compound & symmetry & case & functional & remark & result \\
\hline
elementary step *CH$_2$C → *CHC + *H on tetragonal-phase MoSi$_2$(110) with mixed Mo/Si termination & - & - & rev-vdW-DF2 & this method missed its lab check; a much lower path may exist & forward activation barrier from the adsorbed reactant 1.60 eV \\
amorphous Si$_4$O$_5$N$_2$ with one added Ru atom & - & 0 charge state, average over supercells & r2SCAN & a learned potential made the glass; charge or spin leaves the guest in some cells & Q$_{Bader}$(Ru) at the saddle point of the migration path 0.47 e; host strain energy at the saddle point of the hop 1.66 eV \\
monoclinic ZrO$_2$ & P2$_1$/c, no. 14 & aluminum at the zirconium position next to aluminum at the zirconium position, most favourable atomic arrangement for each defect charge & HSE06 & not checked against measurements & minimum principal component of the elastic dipole tensor for q = 0 (positive = expansive) -27.9 eV; intermediate principal elastic dipole component, charge 0 (sign convention: positive = expansive) -12.2 eV; largest eigenvalue of the defect force-dipole tensor at charge 0 (positive when the defect expands the lattice) -1.0 eV \\
a-SiO$_2$ (4.1 OH/nm²) & - & gain peak (mostly the O-H stretch of OH bonded to Si) in the infrared difference spectrum (after less before, reacting groups only, field normal to the surface, 20 cm-1 line width) of the step O-H* + O-HfBr3* → (O)2HfBr2* + HBr (earlier: HfBr4 binds at O-H and loses Br as HBr), cell area 1.5 nm² & r²SCAN+rVV10 & such values missed their lab check in r2SCAN+rVV10; one small patch, and a learned potential made the glass; the product may have lower forms & ω$_{harm}$ 3830 cm-1 \\